formula, system, theory, remark, result
amorphous SiO2 with 4.1 OH per nm², "reaction O-H* + TiI4 → O-TiI3* + HI, 1.45 nm² cell", HSE06-D3(BJ)//r²SCAN+rVV10, r2SCAN+rVV10 missed its lab check on barriers; a lower path may exist; one patch of a glass that a learned potential made; the slab has a lower form, activation barrier (from the adsorbed state) 0.44 eV; transition-state energy (relative to the separated reactants) -0.63 eV
"Si(111), with one H on each top Si atom", "etch step (*Si)SiF3 + HF(g) + H2O(g) → *SiH + H2O(g) + SiF4(g) (HF breaking the last Si-Si back bond, with H2O as the proton's relay; once the site has reacted with 2 HF), 1.15 nm² cell", RPBE//r²SCAN+rVV10, r2SCAN+rVV10 missed its lab check on barriers; a lower path may exist, "activation barrier (from the adsorbed state) 1.17 eV; transition-state energy (relative to the separated reactants) 0.90 eV; reverse barrier (from the adsorbed products) 1.81 eV; overall barrier (largest rise from any state to a later one, desorption included) 1.43 eV"
Si0.5Ge0.5(100)-2×1 surface with one chlorine atom bonded to each end of every dimer, "reaction Ge2H6 → GeH2(GeH3)* + H*, cell footprint 1.22 nm²", optB88-vdW//r²SCAN+rVV10, "r2SCAN+rVV10 missed its lab check on barriers; a lower, reacted state exists; one random arrangement of the alloy", activation barrier (from the adsorbed state) 1.52 eV
β-phase Si3N4(0001) with surface group densities of 6.0 nm⁻² (NH2) and 6.0 nm⁻² (NH), "reaction N-Hf(NMe2)3* + NH3 → N-Hf(NH2)(NMe2)2* + HNMe2 (co-reactant's ligand exchange; following N-H* + Hf(NMe2)4 → N-Hf(NMe2)3* + HNMe2; the grafted Hf is bonded to one NH and one NH2 of the surface), cell cross-section 1.50 nm² parallel to the surface", HSE06-D3(BJ)//r²SCAN+rVV10, r2SCAN+rVV10 missed its lab check on barriers, activation barrier (from the adsorbed state) 0.92 eV; transition-state energy (relative to the separated reactants) 0.19 eV; reverse barrier (from the adsorbed products) 0.37 eV